We ran r2SCAN meta-GGA on melt-quenched amorphous Fe-B-Ti (26 at.% B and 12 at.% Ti, balance Fe) (remark: a learned potential made the glass) and found that its harmonic heat capacity at 100 K is 0.234 J g⁻¹ K⁻¹, its harmonic heat capacity at 150 K is 0.341 J g⁻¹ K⁻¹, its harmonic heat capacity at 200 K is 0.410 J g⁻¹ K⁻¹, its harmonic heat capacity at 250 K is 0.454 J g⁻¹ K⁻¹, its harmonic heat capacity at 300 K is 0.484 J g⁻¹ K⁻¹ and its harmonic heat capacity at 400 K is 0.519 J g⁻¹ K⁻¹. When melt-quenched amorphous Cu-Y (38 at.% Y, balance Cu) is calculated with r2SCAN meta-GGA (remark: a learned potential made the glass), the harmonic heat capacity at 100 K is 0.255 J g⁻¹ K⁻¹, the harmonic heat capacity at 150 K is 0.297 J g⁻¹ K⁻¹, the harmonic heat capacity at 200 K is 0.315 J g⁻¹ K⁻¹, the harmonic heat capacity at 250 K is 0.323 J g⁻¹ K⁻¹, the harmonic heat capacity at 300 K is 0.328 J g⁻¹ K⁻¹ and the harmonic heat capacity at 400 K is 0.334 J g⁻¹ K⁻¹. When amorphous Si56Ba34B10 oxynitride with 25% N is calculated with r2SCAN+rVV10 (remark: a learned potential made the glass), the harmonic heat capacity at 500 K is 0.579 J g⁻¹ K⁻¹ and the harmonic heat capacity at 600 K is 0.610 J g⁻¹ K⁻¹. When glassy Se-S-Ge (24 at.% S and 9 at.% Ge, balance Se) is calculated with r2SCAN+rVV10 (remark: a learned potential made the glass), the harmonic heat capacity at 100 K is 0.244 J g⁻¹ K⁻¹, the harmonic heat capacity at 150 K is 0.293 J g⁻¹ K⁻¹, the harmonic heat capacity at 200 K is 0.321 J g⁻¹ K⁻¹, the harmonic heat capacity at 250 K is 0.337 J g⁻¹ K⁻¹, the harmonic heat capacity at 300 K is 0.346 J g⁻¹ K⁻¹ and the harmonic heat capacity at 400 K is 0.357 J g⁻¹ K⁻¹.